Calculations on CsRbMg3SiAs4 (P2, no. 3) with DFT-HSE06 yield a calculated min. direct gap of 1.920 eV. Calculations on NaCuSe (Cmcm, no. 63) (at p = 8 GPa) with r2SCAN+D3(BJ)-ATM (remark: without LO-TO splitting) yield a maximum zone-center phonon frequency (no LO-TO splitting) of 332 cm⁻¹.